Relaxed structures from a DFT study of CF2 adsorbed on hydroxylated α-Al2O3(1-102), with 4.1 terminal OH and 4.1 bridging OH per nm²

They can include metastable forms and reference structures, such as a clean host or a free molecule. Learned potentials proposed many of the starting structures, and made any amorphous part.

A slab (Al60CF2H20O100), relaxed in r2SCAN+rVV10 with the first 65 atoms held:
183
Lattice="10.7983 0 0 0.6738 11.2722 0 0 0 30" pbc="T T F"
H 9.309 0.597 5
H 5.128 2.852 5.002
H 0.938 5.106 5
H 7.551 7.364 5.001
H 3.372 9.616 5.002
O 9.184 0.006 5.743
O 5 2.26 5.744
O 0.815 4.515 5.743
O 7.428 6.771 5.744
O 3.245 9.024 5.744
H 6.199 1.309 6.363
H 2.016 3.564 6.362
H 8.631 5.818 6.363
H 4.444 8.073 6.362
H 11.059 10.328 6.363
O 6.59 0.655 7.027
O 2.405 2.909 7.026
O 9.019 5.164 7.027
O 4.834 7.418 7.027
O 0.65 9.673 7.026
O 1.938 0.255 7.116
O 8.552 2.51 7.116
O 4.368 4.764 7.116
O 10.981 7.018 7.116
O 6.796 9.273 7.116
Al 8.48 0.653 7.254
Al 4.296 2.907 7.255
Al 10.91 5.162 7.255
Al 6.725 7.416 7.255
Al 2.541 9.671 7.255
Al 1.013 1.689 7.575
Al 7.627 3.944 7.575
Al 3.443 6.198 7.575
Al 10.056 8.452 7.575
Al 5.872 10.707 7.576
O 10.252 0.896 8.113
O 4.387 1.123 8.067
O 6.068 3.151 8.114
O 0.202 3.378 8.067
O 1.883 5.405 8.114
O 6.816 5.633 8.067
O 8.497 7.659 8.114
O 2.631 7.887 8.067
O 4.312 9.914 8.114
O 9.245 10.141 8.067
Al 2.867 0.288 8.807
Al 9.481 2.543 8.807
Al 5.297 4.797 8.807
Al 1.112 7.052 8.807
Al 7.726 9.306 8.807
Al 6.195 1.466 8.877
Al 2.01 3.721 8.877
Al 8.624 5.976 8.878
Al 4.439 8.23 8.877
Al 11.053 10.484 8.877
O 7.992 1.322 9.22
O 1.819 1.793 9.235
O 3.807 3.576 9.22
O 8.433 4.047 9.235
O 10.421 5.831 9.22
O 4.249 6.301 9.235
O 6.236 8.085 9.22
O 10.862 8.556 9.235
O 2.051 10.34 9.22
O 6.678 10.811 9.236
O 10.097 2.152 10.537
O 5.91 4.41 10.536
O 1.728 6.663 10.537
O 8.337 8.918 10.537
O 4.158 11.173 10.536
O 5.491 1.722 10.559
O 1.306 3.973 10.559
O 7.92 6.232 10.559
O 3.739 8.485 10.557
O 10.351 10.739 10.557
Al 8.583 0.922 10.9
Al 1.107 2.057 10.93
Al 4.403 3.184 10.901
Al 7.718 4.314 10.93
Al 11.012 5.431 10.901
Al 3.538 6.573 10.93
Al 6.838 7.696 10.906
Al 10.141 8.821 10.927
Al 2.653 9.941 10.899
Al 5.966 11.074 10.933
O 7.098 0.092 11.634
O 1.236 0.347 11.611
O 2.912 2.35 11.633
O 7.843 2.6 11.609
O 9.524 4.598 11.626
O 3.659 4.861 11.611
O 5.344 6.861 11.633
O 10.273 7.109 11.605
O 1.161 9.113 11.631
O 6.092 9.367 11.618
Al 3.045 0.639 12.311
Al 6.343 1.773 12.336
Al 9.652 2.889 12.303
Al 2.17 4.027 12.338
Al 5.468 5.151 12.313
Al 8.776 6.285 12.34
Al 1.285 7.396 12.301
Al 4.612 8.531 12.35
Al 7.89 9.658 12.342
Al 11.216 10.786 12.331
O 4.849 0.535 12.71
O 9.457 0.974 12.681
O 0.66 2.791 12.713
O 5.259 3.235 12.68
O 7.273 5.05 12.705
O 1.079 5.479 12.678
O 3.094 7.308 12.707
O 7.696 7.744 12.696
O 9.71 9.555 12.697
O 3.52 9.992 12.678
O 2.32 0.904 14.012
O 6.938 1.391 14.009
O 8.938 3.142 14.003
O 2.76 3.637 14.024
O 4.752 5.421 14.008
O 9.376 5.868 14.008
O 0.557 7.653 13.987
O 5.203 8.152 14.037
O 7.217 9.921 14.049
O 1.036 10.411 14.014
Al 8.71 1.227 14.335
Al 2.841 10.238 14.348
Al 5.496 0.121 14.45
Al 1.284 2.414 14.443
Al 4.556 3.501 14.358
Al 7.885 4.67 14.433
Al 0.364 5.733 14.352
Al 3.711 6.923 14.439
Al 7.02 8.049 14.408
Al 10.26 9.117 14.413
O 4.673 1.818 15.115
O 0.505 4.053 15.127
O 7.12 6.321 15.148
O 2.928 8.566 15.123
O 9.571 10.838 15.078
O 10.555 1.569 15.245
O 6.36 3.838 15.169
O 2.175 6.084 15.171
O 8.8 8.312 15.192
O 4.596 10.596 15.191
Al 9.744 3.27 15.647
Al 1.371 7.757 15.641
Al 3.134 1.012 15.667
Al 5.562 5.529 15.679
Al 11.332 11.001 15.798
Al 8.071 10.05 15.928
Al 6.399 2.067 15.969
Al 2.278 4.308 15.99
Al 8.86 6.541 16.021
Al 4.709 8.805 16.005
O 6.36 0.23 16.11
O 2.205 2.445 16.134
O 8.818 4.686 16.108
O 4.619 6.954 16.128
O 11.238 9.187 16.064
O 8.307 2.075 16.204
O 4.161 4.309 16.218
O 10.762 6.555 16.228
O 6.587 8.812 16.262
O 2.364 11.079 16.257
H 8.549 1.448 16.902
H 4.547 3.655 16.887
H 0.356 5.9 16.885
H 6.967 8.124 16.907
H 2.763 10.396 16.89
O 5.731 2.704 17.498
O 1.567 4.949 17.497
O 8.055 7.068 17.521
O 3.956 9.45 17.498
O 10.328 11.231 17.529
C 9.136 10.326 17.765
H 5.633 2.106 18.24
H 8.565 7.444 18.239
H 1.526 4.408 18.285
H 3.87 8.869 18.255
H 10.137 0.012 18.369
F 9.663 9.309 18.51
F 8.424 11.057 18.685

A slab (Al60CF2H20O100), relaxed in r2SCAN+rVV10 with the first 65 atoms held:
183
Lattice="10.7983 0 0 0.6738 11.2722 0 0 0 30" pbc="T T F"
H 9.309 0.597 5
H 5.128 2.852 5.002
H 0.938 5.106 5
H 7.551 7.364 5.001
H 3.372 9.616 5.002
O 9.184 0.006 5.743
O 5 2.26 5.744
O 0.815 4.515 5.743
O 7.428 6.771 5.744
O 3.245 9.024 5.744
H 6.199 1.309 6.363
H 2.016 3.564 6.362
H 8.631 5.818 6.363
H 4.444 8.073 6.362
H 11.059 10.328 6.363
O 6.59 0.655 7.027
O 2.405 2.909 7.026
O 9.019 5.164 7.027
O 4.834 7.418 7.027
O 0.65 9.673 7.026
O 1.938 0.255 7.116
O 8.552 2.51 7.116
O 4.368 4.764 7.116
O 10.981 7.018 7.116
O 6.796 9.273 7.116
Al 8.48 0.653 7.254
Al 4.296 2.907 7.255
Al 10.91 5.162 7.255
Al 6.725 7.416 7.255
Al 2.541 9.671 7.255
Al 1.013 1.689 7.575
Al 7.627 3.944 7.575
Al 3.443 6.198 7.575
Al 10.056 8.452 7.575
Al 5.872 10.707 7.576
O 10.252 0.896 8.113
O 4.387 1.123 8.067
O 6.068 3.151 8.114
O 0.202 3.378 8.067
O 1.883 5.405 8.114
O 6.816 5.633 8.067
O 8.497 7.659 8.114
O 2.631 7.887 8.067
O 4.312 9.914 8.114
O 9.245 10.141 8.067
Al 2.867 0.288 8.807
Al 9.481 2.543 8.807
Al 5.297 4.797 8.807
Al 1.112 7.052 8.807
Al 7.726 9.306 8.807
Al 6.195 1.466 8.877
Al 2.01 3.721 8.877
Al 8.624 5.976 8.878
Al 4.439 8.23 8.877
Al 11.053 10.484 8.877
O 7.992 1.322 9.22
O 1.819 1.793 9.235
O 3.807 3.576 9.22
O 8.433 4.047 9.235
O 10.421 5.831 9.22
O 4.249 6.301 9.235
O 6.236 8.085 9.22
O 10.862 8.556 9.235
O 2.051 10.34 9.22
O 6.678 10.811 9.236
O 10.095 2.153 10.533
O 5.908 4.408 10.538
O 1.731 6.665 10.538
O 8.337 8.919 10.54
O 4.159 11.17 10.54
O 5.491 1.718 10.56
O 1.307 3.979 10.555
O 7.919 6.236 10.556
O 3.739 8.483 10.56
O 10.35 10.737 10.556
Al 8.586 0.921 10.899
Al 1.106 2.058 10.927
Al 4.406 3.185 10.904
Al 7.712 4.318 10.929
Al 11.016 5.438 10.9
Al 3.541 6.569 10.934
Al 6.828 7.691 10.903
Al 10.147 8.822 10.929
Al 2.653 9.938 10.9
Al 5.966 11.075 10.931
O 7.094 0.095 11.638
O 1.235 0.345 11.61
O 2.911 2.346 11.622
O 7.843 2.601 11.609
O 9.524 4.605 11.621
O 3.662 4.859 11.616
O 5.344 6.857 11.638
O 10.275 7.114 11.606
O 1.161 9.112 11.63
O 6.086 9.367 11.62
Al 3.04 0.637 12.306
Al 6.35 1.776 12.337
Al 9.649 2.897 12.295
Al 2.168 4.029 12.329
Al 5.464 5.151 12.341
Al 8.781 6.287 12.33
Al 1.298 7.4 12.31
Al 7.893 9.651 12.32
Al 11.219 10.782 12.335
Al 4.598 8.525 12.36
O 4.846 0.551 12.722
O 9.454 0.968 12.67
O 0.657 2.792 12.69
O 5.258 3.224 12.685
O 7.277 5.056 12.696
O 1.078 5.486 12.676
O 3.104 7.299 12.719
O 7.692 7.742 12.691
O 9.705 9.561 12.705
O 3.515 9.99 12.688
O 2.334 0.902 14.002
O 6.961 1.375 14.026
O 8.937 3.156 13.989
O 2.753 3.621 14.002
O 4.782 5.398 14.048
O 9.374 5.892 14.005
O 0.569 7.673 13.996
O 5.204 8.137 14.042
O 7.178 9.933 14.018
O 1.016 10.396 14.022
Al 8.782 1.222 14.342
Al 0.361 5.757 14.345
Al 5.443 0.137 14.442
Al 1.277 2.398 14.408
Al 4.56 3.533 14.369
Al 7.878 4.677 14.423
Al 6.992 7.975 14.382
Al 10.315 9.166 14.434
Al 2.814 10.235 14.367
Al 3.755 6.873 14.471
O 6.379 3.783 15.12
O 0.494 4.06 15.094
O 2.946 8.559 15.14
O 9.549 10.82 15.123
O 10.56 1.57 15.154
O 4.703 1.827 15.201
O 2.176 6.084 15.165
O 7.128 6.302 15.155
O 8.796 8.343 15.173
O 4.617 10.598 15.187
Al 9.746 3.268 15.64
Al 3.118 1.009 15.664
Al 1.383 7.768 15.654
Al 7.987 10.035 15.673
Al 6.531 2.057 15.826
Al 2.202 4.311 15.937
Al 5.644 5.472 15.938
Al 8.883 6.557 15.994
Al 4.707 8.79 16.01
Al 11.327 11.054 15.975
O 6.404 0.227 16.145
O 2.181 2.441 16.114
O 8.823 4.693 16.103
O 11.25 9.202 16.118
O 8.374 2.042 16.201
O 4.063 4.278 16.157
O 10.773 6.554 16.198
O 4.64 6.942 16.16
O 6.603 8.822 16.235
O 2.413 11.058 16.217
H 8.768 1.374 16.858
H 4.212 3.64 16.865
H 0.357 5.9 16.868
H 7.016 8.169 16.896
H 2.809 10.403 16.88
O 9.936 0.439 17.481
O 6.081 2.992 17.541
O 1.532 4.931 17.475
O 8.209 7.236 17.503
O 4.002 9.468 17.508
C 6.144 4.487 17.788
H 1.402 4.338 18.215
H 8.022 6.626 18.219
H 10.481 11.117 18.221
H 3.866 8.88 18.252
H 6.195 2.549 18.396
F 7.288 4.638 18.509
F 5.153 4.645 18.736

A slab (Al60CF2H20O100), relaxed in r2SCAN+rVV10 with the first 65 atoms held:
183
Lattice="10.7983 0 0 0.6738 11.2722 0 0 0 30" pbc="T T F"
H 9.309 0.597 5
H 5.128 2.852 5.002
H 0.938 5.106 5
H 7.551 7.364 5.001
H 3.372 9.616 5.002
O 9.184 0.006 5.743
O 5 2.26 5.744
O 0.815 4.515 5.743
O 7.428 6.771 5.744
O 3.245 9.024 5.744
H 6.199 1.309 6.363
H 2.016 3.564 6.362
H 8.631 5.818 6.363
H 4.444 8.073 6.362
H 11.059 10.328 6.363
O 6.59 0.655 7.027
O 2.405 2.909 7.026
O 9.019 5.164 7.027
O 4.834 7.418 7.027
O 0.65 9.673 7.026
O 1.938 0.255 7.116
O 8.552 2.51 7.116
O 4.368 4.764 7.116
O 10.981 7.018 7.116
O 6.796 9.273 7.116
Al 8.48 0.653 7.254
Al 4.296 2.907 7.255
Al 10.91 5.162 7.255
Al 6.725 7.416 7.255
Al 2.541 9.671 7.255
Al 1.013 1.689 7.575
Al 7.627 3.944 7.575
Al 3.443 6.198 7.575
Al 10.056 8.452 7.575
Al 5.872 10.707 7.576
O 10.252 0.896 8.113
O 4.387 1.123 8.067
O 6.068 3.151 8.114
O 0.202 3.378 8.067
O 1.883 5.405 8.114
O 6.816 5.633 8.067
O 8.497 7.659 8.114
O 2.631 7.887 8.067
O 4.312 9.914 8.114
O 9.245 10.141 8.067
Al 2.867 0.288 8.807
Al 9.481 2.543 8.807
Al 5.297 4.797 8.807
Al 1.112 7.052 8.807
Al 7.726 9.306 8.807
Al 6.195 1.466 8.877
Al 2.01 3.721 8.877
Al 8.624 5.976 8.878
Al 4.439 8.23 8.877
Al 11.053 10.484 8.877
O 7.992 1.322 9.22
O 1.819 1.793 9.235
O 3.807 3.576 9.22
O 8.433 4.047 9.235
O 10.421 5.831 9.22
O 4.249 6.301 9.235
O 6.236 8.085 9.22
O 10.862 8.556 9.235
O 2.051 10.34 9.22
O 6.678 10.811 9.236
O 10.091 2.151 10.543
O 5.906 4.405 10.529
O 1.729 6.665 10.533
O 8.336 8.918 10.538
O 4.159 11.175 10.54
O 5.494 1.718 10.561
O 1.307 3.966 10.556
O 7.928 6.237 10.55
O 3.739 8.488 10.558
O 10.353 10.748 10.56
Al 8.579 0.931 10.904
Al 1.099 2.063 10.927
Al 4.411 3.181 10.902
Al 7.71 4.317 10.923
Al 11.019 5.424 10.891
Al 3.541 6.573 10.928
Al 6.839 7.691 10.907
Al 10.136 8.824 10.925
Al 2.654 9.941 10.902
Al 5.973 11.075 10.936
O 7.1 0.088 11.642
O 1.232 0.356 11.616
O 2.91 2.35 11.638
O 7.844 2.605 11.629
O 9.526 4.593 11.602
O 3.658 4.855 11.601
O 5.343 6.862 11.63
O 10.283 7.114 11.616
O 1.156 9.115 11.642
O 6.094 9.367 11.627
Al 3.056 0.637 12.309
Al 9.634 2.91 12.331
Al 2.188 4.018 12.337
Al 5.453 5.151 12.322
Al 8.795 6.275 12.333
Al 1.293 7.394 12.303
Al 11.213 10.807 12.321
Al 6.343 1.77 12.354
Al 4.607 8.532 12.358
Al 7.871 9.649 12.362
O 4.854 0.533 12.72
O 9.452 0.993 12.7
O 0.648 2.809 12.727
O 5.264 3.225 12.686
O 7.264 5.058 12.654
O 1.09 5.469 12.653
O 3.095 7.298 12.703
O 7.714 7.736 12.699
O 9.701 9.578 12.685
O 3.507 9.996 12.679
O 2.317 0.9 14.005
O 6.949 1.362 14.021
O 2.754 3.621 14.039
O 4.752 5.377 14
O 9.386 5.762 13.978
O 0.544 7.622 14.028
O 5.2 8.149 14.032
O 0.993 10.389 14.028
O 8.909 3.201 14.08
O 7.216 9.899 14.083
Al 0.343 5.707 14.282
Al 10.312 9.185 14.349
Al 2.806 10.264 14.348
Al 8.705 1.222 14.354
Al 1.284 2.384 14.423
Al 4.636 3.543 14.401
Al 7.805 4.805 14.38
Al 3.766 6.848 14.418
Al 7.038 7.932 14.425
Al 5.504 0.131 14.47
O 2.163 6.037 15.121
O 7.029 6.279 15.093
O 2.907 8.589 15.087
O 10.554 1.581 15.183
O 4.694 1.816 15.15
O 6.44 3.803 15.193
O 0.471 4.094 15.199
O 8.854 8.35 15.156
O 4.6 10.606 15.178
O 9.557 10.858 15.154
Al 3.144 1.011 15.668
Al 9.768 3.201 15.662
Al 1.457 7.723 15.66
Al 2.329 4.277 15.87
Al 4.65 8.799 15.923
Al 8.03 10.022 15.885
Al 11.287 11.055 15.948
Al 6.422 2.066 16.044
Al 5.633 5.551 15.997
O 2.17 2.432 16.126
O 4.529 6.968 16.108
O 11.138 9.135 16.089
O 6.396 0.216 16.153
O 4.158 4.264 16.199
O 6.536 8.775 16.218
O 2.364 11.042 16.213
O 8.359 2.11 16.304
O 8.991 4.743 16.473
Al 9.697 7.852 16.68
O 11.145 6.808 16.752
H 8.704 1.431 16.943
H 4.548 3.589 16.867
H 2.787 10.38 16.866
H 6.701 8.201 16.978
C 9.021 5.792 17.163
H 1.032 5.726 17.334
O 9.894 0.231 17.542
O 5.649 2.634 17.544
O 1.721 4.933 17.521
O 8.824 9.253 17.494
O 3.943 9.449 17.451
F 6.306 5.394 17.567
H 9.404 9.919 17.91
H 6.093 3.347 18.016
H 1.432 4.352 18.228
H 3.834 8.852 18.192
H 10.475 0.501 18.256
F 9.289 5.492 18.454

A slab (Al60CF2H20O100), relaxed in r2SCAN+rVV10 with the first 65 atoms held:
183
Lattice="10.7983 0 0 0.6738 11.2722 0 0 0 30" pbc="T T F"
H 9.309 0.597 5
H 5.128 2.852 5.002
H 0.938 5.106 5
H 7.551 7.364 5.001
H 3.372 9.616 5.002
O 9.184 0.006 5.743
O 5 2.26 5.744
O 0.815 4.515 5.743
O 7.428 6.771 5.744
O 3.245 9.024 5.744
H 6.199 1.309 6.363
H 2.016 3.564 6.362
H 8.631 5.818 6.363
H 4.444 8.073 6.362
H 11.059 10.328 6.363
O 6.59 0.655 7.027
O 2.405 2.909 7.026
O 9.019 5.164 7.027
O 4.834 7.418 7.027
O 0.65 9.673 7.026
O 1.938 0.255 7.116
O 8.552 2.51 7.116
O 4.368 4.764 7.116
O 10.981 7.018 7.116
O 6.796 9.273 7.116
Al 8.48 0.653 7.254
Al 4.296 2.907 7.255
Al 10.91 5.162 7.255
Al 6.725 7.416 7.255
Al 2.541 9.671 7.255
Al 1.013 1.689 7.575
Al 7.627 3.944 7.575
Al 3.443 6.198 7.575
Al 10.056 8.452 7.575
Al 5.872 10.707 7.576
O 10.252 0.896 8.113
O 4.387 1.123 8.067
O 6.068 3.151 8.114
O 0.202 3.378 8.067
O 1.883 5.405 8.114
O 6.816 5.633 8.067
O 8.497 7.659 8.114
O 2.631 7.887 8.067
O 4.312 9.914 8.114
O 9.245 10.141 8.067
Al 2.867 0.288 8.807
Al 9.481 2.543 8.807
Al 5.297 4.797 8.807
Al 1.112 7.052 8.807
Al 7.726 9.306 8.807
Al 6.195 1.466 8.877
Al 2.01 3.721 8.877
Al 8.624 5.976 8.878
Al 4.439 8.23 8.877
Al 11.053 10.484 8.877
O 7.992 1.322 9.22
O 1.819 1.793 9.235
O 3.807 3.576 9.22
O 8.433 4.047 9.235
O 10.421 5.831 9.22
O 4.249 6.301 9.235
O 6.236 8.085 9.22
O 10.862 8.556 9.235
O 2.051 10.34 9.22
O 6.678 10.811 9.236
O 10.095 2.154 10.534
O 5.915 4.412 10.536
O 1.723 6.67 10.542
O 8.336 8.914 10.537
O 4.154 11.168 10.536
O 5.49 1.722 10.555
O 1.31 3.986 10.554
O 7.924 6.23 10.561
O 3.737 8.482 10.558
O 10.353 10.735 10.554
Al 8.589 0.924 10.901
Al 1.101 2.062 10.928
Al 4.405 3.182 10.9
Al 7.724 4.312 10.934
Al 11.011 5.438 10.902
Al 3.535 6.572 10.93
Al 6.839 7.689 10.905
Al 10.139 8.822 10.921
Al 2.65 9.938 10.9
Al 5.967 11.075 10.93
O 7.095 0.088 11.623
O 1.23 0.344 11.619
O 2.913 2.348 11.622
O 7.846 2.6 11.613
O 9.529 4.603 11.634
O 3.662 4.863 11.607
O 5.345 6.86 11.635
O 10.272 7.118 11.626
O 1.154 9.117 11.646
O 6.091 9.364 11.618
Al 3.049 0.637 12.302
Al 6.347 1.768 12.333
Al 9.647 2.894 12.33
Al 2.172 4.035 12.323
Al 5.482 5.147 12.31
Al 1.278 7.402 12.321
Al 4.611 8.528 12.35
Al 7.876 9.657 12.333
Al 11.216 10.788 12.338
Al 8.774 6.275 12.358
O 4.851 0.525 12.7
O 9.447 0.962 12.668
O 0.666 2.81 12.682
O 5.262 3.231 12.673
O 7.287 5.042 12.711
O 1.081 5.495 12.688
O 3.089 7.31 12.714
O 7.7 7.74 12.699
O 9.697 9.572 12.686
O 3.51 9.981 12.677
O 2.317 0.894 13.986
O 6.941 1.366 13.997
O 8.956 3.139 14.037
O 2.76 3.63 14.005
O 4.754 5.415 13.996
O 9.391 5.867 14.03
O 0.549 7.698 14.04
O 5.2 8.149 14.04
O 7.239 9.904 14.052
O 1.006 10.339 14.076
Al 8.73 1.256 14.342
Al 4.553 3.499 14.346
Al 5.512 0.099 14.435
Al 1.278 2.425 14.396
Al 0.365 5.698 14.363
Al 3.72 6.911 14.433
Al 7.032 8.037 14.413
Al 10.221 9.161 14.369
Al 2.849 10.229 14.355
Al 7.928 4.62 14.46
O 10.567 1.549 15.033
O 4.672 1.813 15.091
O 0.52 4.046 15.136
O 7.132 6.306 15.129
O 2.905 8.558 15.147
O 6.362 3.829 15.164
O 2.183 6.072 15.16
O 8.841 8.3 15.204
O 4.617 10.578 15.156
O 9.609 10.838 15.159
Al 3.144 1.004 15.63
Al 5.575 5.517 15.656
Al 1.395 7.701 15.656
Al 11.379 11.17 15.808
Al 6.38 2.053 15.943
Al 9.821 3.209 15.874
Al 2.271 4.285 15.99
Al 8.877 6.516 16.014
Al 4.723 8.795 15.997
Al 8.056 10.043 15.986
O 6.337 0.214 16.112
O 2.191 2.419 16.113
O 8.832 4.669 16.142
O 4.624 6.94 16.12
O 8.262 2.001 16.163
O 4.154 4.295 16.197
O 2.417 11.041 16.171
O 10.797 6.571 16.261
O 6.593 8.78 16.25
O 11.27 9.22 16.305
H 8.398 1.345 16.86
H 4.55 3.645 16.868
H 0.416 5.897 16.908
H 6.966 8.127 16.925
H 10.536 9.104 16.948
H 2.805 10.402 16.864
O 10.509 0.84 17.524
O 5.726 2.703 17.478
O 1.578 4.964 17.492
O 8.152 7.106 17.521
O 3.969 9.473 17.472
F 8.912 9.923 17.469
C 10.53 2.081 17.558
H 5.583 2.105 18.213
H 1.375 4.384 18.227
H 8.064 6.514 18.268
H 3.922 8.971 18.285
F 10.918 2.545 18.762

A slab (Al60H20O100), relaxed in r2SCAN+rVV10 with the first 65 atoms held:
180
Lattice="10.7983 0 0 0.6738 11.2722 0 0 0 30" pbc="T T F"
H 9.309 0.597 5
H 5.128 2.852 5.002
H 0.938 5.106 5
H 7.551 7.364 5.001
H 3.372 9.616 5.002
O 9.184 0.006 5.743
O 5 2.26 5.744
O 0.815 4.515 5.743
O 7.428 6.771 5.744
O 3.245 9.024 5.744
H 6.199 1.309 6.363
H 2.016 3.564 6.362
H 8.631 5.818 6.363
H 4.444 8.073 6.362
H 11.059 10.328 6.363
O 6.59 0.655 7.027
O 2.405 2.909 7.026
O 9.019 5.164 7.027
O 4.834 7.418 7.027
O 0.65 9.673 7.026
O 1.938 0.255 7.116
O 8.552 2.51 7.116
O 4.368 4.764 7.116
O 10.981 7.018 7.116
O 6.796 9.273 7.116
Al 8.48 0.653 7.254
Al 4.296 2.907 7.255
Al 10.91 5.162 7.255
Al 6.725 7.416 7.255
Al 2.541 9.671 7.255
Al 1.013 1.689 7.575
Al 7.627 3.944 7.575
Al 3.443 6.198 7.575
Al 10.056 8.452 7.575
Al 5.872 10.707 7.576
O 10.252 0.896 8.113
O 4.387 1.123 8.067
O 6.068 3.151 8.114
O 0.202 3.378 8.067
O 1.883 5.405 8.114
O 6.816 5.633 8.067
O 8.497 7.659 8.114
O 2.631 7.887 8.067
O 4.312 9.914 8.114
O 9.245 10.141 8.067
Al 2.867 0.288 8.807
Al 9.481 2.543 8.807
Al 5.297 4.797 8.807
Al 1.112 7.052 8.807
Al 7.726 9.306 8.807
Al 6.195 1.466 8.877
Al 2.01 3.721 8.877
Al 8.624 5.976 8.878
Al 4.439 8.23 8.877
Al 11.053 10.484 8.877
O 7.992 1.322 9.22
O 1.819 1.793 9.235
O 3.807 3.576 9.22
O 8.433 4.047 9.235
O 10.421 5.831 9.22
O 4.249 6.301 9.235
O 6.236 8.085 9.22
O 10.862 8.556 9.235
O 2.051 10.34 9.22
O 6.678 10.811 9.236
O 10.098 2.15 10.541
O 5.913 4.409 10.536
O 1.726 6.665 10.54
O 8.34 8.915 10.536
O 4.15 11.169 10.538
O 5.489 1.721 10.554
O 1.31 3.977 10.557
O 7.923 6.234 10.557
O 3.734 8.486 10.558
O 10.354 10.74 10.561
Al 8.589 0.925 10.906
Al 1.108 2.061 10.933
Al 4.404 3.178 10.901
Al 7.723 4.311 10.931
Al 11.017 5.43 10.899
Al 3.536 6.567 10.929
Al 6.832 7.686 10.899
Al 10.149 8.828 10.926
Al 2.644 9.944 10.904
Al 5.96 11.08 10.929
O 7.096 0.089 11.616
O 1.229 0.346 11.626
O 2.915 2.346 11.629
O 7.847 2.599 11.603
O 9.53 4.606 11.624
O 3.661 4.857 11.611
O 5.342 6.858 11.629
O 10.278 7.117 11.617
O 1.155 9.116 11.646
O 6.089 9.365 11.609
Al 3.041 0.636 12.316
Al 6.357 1.769 12.331
Al 9.656 2.887 12.317
Al 2.177 4.021 12.344
Al 5.473 5.141 12.308
Al 8.782 6.279 12.336
Al 1.283 7.397 12.312
Al 4.599 8.538 12.334
Al 7.886 9.659 12.304
Al 11.213 10.8 12.36
O 4.844 0.535 12.699
O 9.45 0.972 12.713
O 0.673 2.8 12.703
O 5.268 3.228 12.678
O 7.281 5.057 12.701
O 1.081 5.483 12.687
O 3.092 7.305 12.705
O 7.699 7.742 12.688
O 9.7 9.565 12.691
O 3.504 9.987 12.688
O 2.32 0.895 14.007
O 6.944 1.351 13.986
O 8.964 3.196 13.972
O 2.775 3.625 14.027
O 4.764 5.415 13.997
O 9.383 5.903 14.022
O 0.57 7.68 14.024
O 5.197 8.143 14.016
O 7.199 9.916 14.01
O 1 10.344 14.084
Al 5.478 0.177 14.443
Al 8.714 1.26 14.427
Al 1.279 2.416 14.44
Al 4.585 3.47 14.373
Al 7.895 4.651 14.432
Al 0.36 5.687 14.355
Al 3.74 6.909 14.418
Al 6.99 8.003 14.364
Al 10.288 9.168 14.374
Al 2.827 10.245 14.376
O 4.696 1.797 15.128
O 2.211 6.053 15.149
O 7.128 6.327 15.133
O 2.93 8.552 15.136
O 10.588 1.577 15.168
O 6.368 3.845 15.161
O 0.496 4.04 15.151
O 8.843 8.345 15.196
O 4.622 10.581 15.172
O 9.589 10.783 15.154
Al 1.438 7.66 15.627
Al 3.149 1.009 15.662
Al 9.684 3.226 15.699
Al 5.571 5.509 15.661
Al 7.997 10.043 15.676
Al 6.565 2.055 16.038
Al 2.292 4.277 15.989
Al 8.896 6.543 15.974
Al 4.716 8.807 15.998
Al 11.336 11.183 15.977
O 6.391 0.189 16.122
O 8.359 2.051 16.111
O 2.215 2.432 16.132
O 8.82 4.717 16.123
O 4.644 6.949 16.116
O 4.176 4.293 16.215
O 10.811 6.545 16.224
O 6.613 8.802 16.212
O 11.321 9.128 16.245
O 2.417 11.049 16.195
H 4.583 3.637 16.875
H 0.4 5.873 16.882
H 7.009 8.159 16.877
H 2.786 10.423 16.892
H 10.765 9.027 17.031
O 5.769 2.72 17.497
O 1.595 4.964 17.49
O 8.267 7.241 17.499
O 4.007 9.452 17.5
O 10.111 0.042 17.625
H 9.399 0.678 17.736
H 5.67 2.166 18.271
H 1.478 4.396 18.252
H 8.148 6.664 18.254
H 3.934 8.903 18.281
